{"formula": "P42/nmc tetragonal ZrO2, Lu on 6.25% of cation sites, compensating O vacancies on 1.56% of O sites", "case": "epitaxially strained to the (111) plane of the polar phase at -2% biaxial strain, in its own lowest-energy orientation, single Zr30Lu2O63 SQS", "xc": "r2SCAN+rVV10", "⟨Z*⟩ of Lu [e]": 3.96, "⟨Z*⟩ of Zr [e]": 5.41, "⟨Z*⟩ of O [e]": -2.70}